Calculated properties

[DFT (PBE)] Hf3W3Sb2 (R32): density of states within about 0.4 eV of the Fermi level = 0.560 states/eV per atom
[DFT (r2SCAN)] IrCuAl2 (#123), aluminum-site zinc (Zn_{Al}), 12.5% Zn-doped: density of states within about 0.4 eV of the Fermi level = 0.248 states/eV per atom
[DFT (r2SCAN)] alpha-Ta2C, tantalum-site tungsten (W_{Ta}), 1 in every 18 substituted: density of states within about 0.4 eV of the Fermi level = 0.255 states/eV per atom
[DFT (PBE)] Ta2NbAl9 (#69), tantalum-site vanadium, 1 in every 6 substituted: density of states within about 0.4 eV of the Fermi level = 0.195 states/eV per atom